crystal, system, method, remark, result
α-cristobalite SiO2(101) with 4.9 Si-CH3 per nm², "C atom (in CHF2; bonded to H and 2 F, and to C of the surface) of reacted CF2 (turned into CHF2 (with H from the slab, on C)), coverage 0.61 per nm²", r2SCAN+rVV10, other products may be lower, C–H bond length 1.10 Å; C–F bond length 1.37 Å; C–C bond length to the surface 1.50 Å; height above the topmost non-hydrogen atom of the adsorbate-free surface 0.5 Å
monoclinic HfO2(-111) fluorinated to 18.3 F atoms/nm², "C atom (bonded to 3 H and C; C-C 1.53 Å; one of 3 alike) of intact adsorbed Hf(NEtMe)4, adsorbed at an areal density of 0.76/nm²", r2SCAN+rVV10, "the surface is metastable, as it has a lower form; a bond of the surface opens", C–H bond length 1.09 Å; height above the topmost non-hydrogen atom of the adsorbate-free surface 4.6 Å